[PBEsol] orthorhombic CrAs₂ [Pnnm, no. 58], uudd state: mean distance to the nearest neighbour = 2.444 Å
[r2SCAN] tetragonal VTlCsF₂Br₄ [I4̄m2, no. 119]: net magnetic moment = 0.11 μB per atom